First-principles data

C$_{17}$H$_{17}$NO$_{2}$S (space group No. 4) by r2SCAN+rVV10 -> effective mass of electrons along the crystallographic a axis 1.6 mₑ, electron effective mass along [010] 5.4 mₑ, conduction-band effective mass normal to the (001) plane 12 mₑ
Sc6PdP2S3 (space group C2/m) by r2SCAN meta-GGA -> unscreened free-carrier plasma energy ħω_p 2.72 eV, minimum unscreened ħω_p over polarizations 2.12 eV, first (lowest) plasmon energy 17.63 eV, solar absorptivity of the opaque material 53 %, daylight transmittance of a 10 nm film 51 %, width of the hyperbolic frequency range 0.00 eV